{"compound": "(110) surface of molybdenum with a 2×1 superstructure of oxygen in threefold hollows at half-monolayer coverage", "system": "F atom (bonded to Hf, and to Mo of the surface; one of 2 alike) of intact adsorbed HfF4, coverage 0.89 per nm²", "method": "RPBE ΔSCF on r²SCAN+rVV10 geometries", "remark": "not checked against measurements", "F 1s binding energy plus the adsorbate-free surface's work function minus the 1s binding energy of F bonded to Hf in gaseous HfF4 [eV]": -3.01}
{"compound": "surface formed by adsorbing HF on bare MgO(100) at an areal density of 5.7 nm⁻²", "system": "1.41 nm² cell", "method": "r²SCAN+rVV10", "remark": "a rebuilt layer, which a real surface needn't reach; from a provisional projection", "⟨ICOHP⟩ of intact O–Mg back bonds before modification (lifted surface O bearing 1 added H) [eV]": -1.41, "mean ICOHP per surviving O–Mg back bond on the modified surface (lifted surface O bonded to 1 of the added H atoms) [eV]": -1.51}